Q: What does DFT-HSE06 give for orthorhombic tridymite (silicon dioxide) in C2221, No. 20 ((010) in-plane biaxial strain of +1.6%) (remark: doubtful: two programs disagree under PBEsol)?
A: The lattice strain Δd/d0 of the (010) planes is -0.357 %.

Q: What does rVV10 give for C8H14O4 in P1 (-0.5% biaxial strain in the (010) plane) (remark: doubtful: the cell may not be fully relaxed)?
A: The lattice strain Δd/d0 of the (010) planes is 0.476 %.